Calculated properties

Within r2SCAN+U, PuCs2I5Cl (space group Cm, no. 8) is found to have a ΔEf of -1.6 eV/atom. FeCu4Li3O8 (space group C2/m, no. 12) was studied in r2SCAN+U, where its ΔEf equals -1.3 eV/atom. C6H8CaO7 (space group C2/m, no. 12) was studied in r2SCAN+rVV10, where its ΔEf equals -1.0 eV/atom. In2Zn3Sr3 (space group Cmcm, no. 63) was studied in r²SCAN, where its ΔEf equals -0.4 eV/atom. Sn2Mg2Sr (space group I4/mmm, no. 139) was studied in r²SCAN, where its ΔEf equals -0.5 eV/atom. Within r²SCAN, GdCmS3 (space group Pnma, no. 62) is found to have a ΔEf of -2.3 eV/atom. ZrSiAs (space group Pnma, no. 62) was studied in r²SCAN, where its ΔEf equals -0.8 eV/atom. CoAg2K3F9 (space group P-1, no. 2) was studied in r2SCAN+U, where its ΔEf equals -2.3 eV/atom.